ordered Sn0.25Si0.75 in P-4m2, No. 115, +2% (110) biaxial strain; DFT (PBE); lattice parameter a: 4.071 Å; lattice constant c: 5.906 Å; volumetric mass density: 3.445 g/cm^3; mean nearest-neighbor separation: 2.475 Å; shortest Sn–neighbor distance in the first coordination shell: 2.603 Å; maximum distance from Sn to its first-shell neighbors: 2.603 Å